DFT results

Crystal, Symmetry, Case, Functional, Computed HOMO-LUMO gap [eV]
PbCa3F8, "Pm-3m, No. 221", "neutral O interstitial (O(i)), 24-atom cell", HSE06@PBE, 4.242